DFT results

compound & symmetry & case & functional & remark & result \\
\hline
Co16Al14SiB & Cmmm, No. 65 & - & r2SCAN meta-GGA & - & atomic volume 11.1 A^3/atom \\
Li2PbZnS4 & I-4, No. 82 & (102) face & r²SCAN+rVV10 & a learned potential puts a cut that couldn't be used 0.09 J/m² lower & E_vac − E_VBM (semilocal DFT) 6.49 eV; semi-local DFT electron affinity (EA) 4.99 eV \\